First-principles data

GaP:S (F-43m, [S] = 1.5×10²¹ cm⁻³, 6.25% of the P sublattice), periodic array of neutral dopants, at the undoped r2SCAN lattice, site symmetry -43m by r2SCAN (remark: not checked against measurements) → mean nearest-neighbor distance of S 2.445 Å, displacement of S from the lattice site 0.00 Å, mean nearest-neighbor distance of the replaced atom in the undoped host 2.361 Å